| crystal | case | theory | remark | result |
|---|---|---|---|---|
| otherwise H-covered Si(001)-2×1 | reaction Cl* + H* → HCl(g) (recombinative desorption) with one atom from each of two neighbouring top atoms that aren't dimerised (SiH-Cl and GeH-H), 2.36 nm² cell | transition-state theory on ωB97M-V//r2SCAN+rVV10 | r2SCAN+rVV10 missed its lab check on barriers; a lower path may exist | log k (base 10, s⁻¹), 400 °C -3.4; log k (base 10, s⁻¹), 600 °C 0.4; log k (base 10, s⁻¹), 800 °C 2.7; log k (base 10, s⁻¹), 1000 °C 4.4 |
| α-cristobalite SiO2(101) with 4.9 single silanols per nm² | reaction O-Zr(NEtMe)3* + NH3 → O-Zr(NH2)(NEtMe)2* + HNEtMe (co-reactant's ligand exchange; following O-H* + Zr(NEtMe)4 → O-Zr(NEtMe)3* + HNEtMe; the grafted Zr is bonded to one O and one OH of the surface), 1.63 nm² cell | transition-state theory on rev-vdW-DF2//r2SCAN+rVV10 | r2SCAN+rVV10 missed its lab check on barriers; a lower path may exist; the products lie above the transition state | log10[k(300 °C)/s⁻¹], starting from the adsorbed state 7.3; log10[k(400 °C)/s⁻¹], starting from the adsorbed state 8.1 |